First-principles data

With r²SCAN, we obtain for Tm2HfN3 [Immm] (remark: 4f levels left out) a theoretical band gap Eg of 0.00 eV.
Calculations on ZnLaBa2Te2 [P-3m1, trigonal] with r²SCAN yield a theoretical band gap Eg of 0.00 eV.
With r²SCANh, we obtain for Ni2LaSrO6 [Fm-3m, cubic] a theoretical band gap Eg of 0.00 eV.
With HSE06 with spin-orbit coupling, we obtain for orthorhombic GeSe a theoretical band gap Eg of 1.31 eV. In the lab, it shows a band gap of 1.08 eV (indirect).